Computed values

vdW-DF3-opt2 predicts that the (110) facet of BiBrCaS2 in C2/m (7.7 Å thin film) has a CBM depth below vacuum of 4.13 eV.
hybrid DFT (HSE06) gives Ge substituting for S (site 1 of 3) in AgCd2GaS4 in Pmn21 (1 in 16) a calculated HOMO-LUMO gap of 1.183 eV.
DFT (PBEsol) predicts that a neutral missing Al atom in Al2InTi9 in P4/mmm (24-site supercell, all Δμ = 0 relative to the elemental phases) has a formation enthalpy of 3.69 eV.
r2SCAN+rVV10 predicts that La replacing Hf in Co7Ge6Hf4 in Im-3m (1 of 8 replaced) has a substitution energy of 1.52 eV.
DFT (PBEsol) gives Al5As2P2Sb in Imm2 a compression modulus of 73 GPa.
MEAM (force field) predicts that CoNi3 in P4/mmm has an elastic constant C44 of 126.7 GPa, a Hill-averaged Poisson ratio of 0.294, an aggregate compressional wave velocity V_P of 6.031 km/s, a S-wave velocity of the polycrystalline material of 3.258 km/s and a Debye temperature derived from elastic moduli of 487.3 K.
HISS gives the (001) facet of BaGaPt in P213 (13.6 Å thin film) a calculated energy band gap of 0.00 eV.
PET-OMat-S (machine-learned potential) gives Hf3TiN4Se2 in Cm a shear modulus (VRH average) of 74.14 GPa, a Hill-averaged Young's modulus of 190.0 GPa, a Γ-point frequency of the computational cell's topmost phonon branch of 667.5 cm⁻¹, a ΔH_mix relative to Ti2N2Se (P-3m1) and Hf2N2Se (P-3m1) of 12.15 meV/atom, a Hill-averaged Poisson ratio of 0.281 and an aggregate compressional wave velocity V_P of 5.197 km/s.